Computed values

Within DFT-r2SCAN, a vacancy of O next to interstitial H in hexagonal La2O3 (space group P-3m1) (remark: the atom fills the vacancy) is found to have a metastable (2+/+) CTL above the VBM of 0.36 eV, a metastable (+/0) CTL above the VBM of 4.04 eV and a metastable (0/-) CTL above the VBM of 4.05 eV.
Ga on Al's site next to Si on Al's site in alpha-Al2O3 (space group R-3c) was studied in DFT-HSE06 (remark: some electrons of Ga_Al–Si_Al(-3) may be the host's own), where its metastable (2-/3-) CTL above the VBM equals 6.92 eV and its metastable (2-/3-) CTL below the CBM equals 1.19 eV.